Calculated properties

| formula | space group | functional | aggregate shear-wave velocity V_S [km/s] | θ_D from elastic constants [K] |
|---|---|---|---|---|
| Ba₄Pd₈As₄BiSb₃ | Amm2 | PET-OMat-S (machine-learned potential) | 2.003 | 231.5 |
| ordered Ta₀.₂₅Nb₀.₇₅Au₂ | Immm | r2SCAN | 2.068 | 268.1 |
| MnCo₂Ru₃ | Amm2 | SevenNet-l3i5 (machine-learned potential) | 2.782 | 396.9 |
| ordered Hf₀.₅Zr₀.₅Mo₂O₈ | C2 | MACE-MPA-0 (machine-learned potential) | 2.696 | 376.1 |
| CoCu₄ | R-3m | PBEsol | 2.707 | 405.0 |
| Ti₃Pd₂PtIn₃ | P-62m | r2SCAN | 2.362 | 303.2 |
| Nb₂TaV₂Al | C2/m | PET-MAD-S 1.6 (machine-learned potential) | 2.871 | 375.3 |
| CsRbPdH₄ | P-4n2 | BLYP | 1.228 | 139.9 |
| Sc₄Pd₄SnPb | P4/m | PET-OMat-S (machine-learned potential) | 2.183 | 269.7 |
| Sr₂IrCdIn | Cm | MACE-MPA-0 (machine-learned potential) | 1.538 | 166.1 |
| AgAuSb2Te2 | Cm | r2SCAN | 1.409 | 152.6 |
| CoAg₂Al₂ | R3m | PBEsol | 2.359 | 322.0 |
| Mg₂CdSc₃Ta₃ | Fmm2 | PET-OMat-S (machine-learned potential) | 1.888 | 229.8 |
| Fe₁₃Sn₂Ge | P4/mmm | PET-OMat-S (machine-learned potential) | 2.441 | 348.8 |
| ordered CaRu₂BSn₀.₅Si₁.₅ | I4mm | PET-OMat-S (machine-learned potential) | 3.617 | 474.1 |
| RuRhPt₂Co₂Al₆ | I4mm | SevenNet-0 (machine-learned potential) | 2.163 | 307.5 |